formula	symmetry	case	functional	remark	result
Mg3MnO4 (magnesium manganese oxide)	No. 65	-	HISS	not the ground state	computed bandgap 4.74 eV
ScMn2B6	Immm	spins alternating (110) planes	DFT (LDA)	-	net magnetic moment μ 0.00 μ_B/atom
ZnSnS3 (zinc tin sulfide)	No. 148	-	rev-vdW-DF2	-	directionally averaged hole effective mass (harmonic mean) 0.523 m_0
InSbO4	No. 65	on the lattice of BiSbO4	hybrid DFT (HSE06)	-	computed minimum direct energy gap 1.021 eV
SbAlPAs	No. 8	-	DFT (PBEsol)	-	atomic volume 24.0 Å³ per atom
SnZrSe4 (tin zirconium selenide)	No. 12	-	r2SCAN+rVV10	-	density ρ 5.474 g/cm³; avg. NN distance r_NN 2.693 Å; a 12.70 Å; b-axis lattice constant 3.797 Å; lattice constant c 6.690 Å; β (conventional cell) 98.72 deg
intermetallic Sc4Au3Zn	No. 123	-	BEEF-vdW	without LO-TO splitting	highest-frequency Γ mode without LO–TO splitting 227 cm-1
Pb2CaNP	No. 123	on the lattice of Pb2CaNAs	DFT (PBEsol)	-	computed bandgap 0.00 eV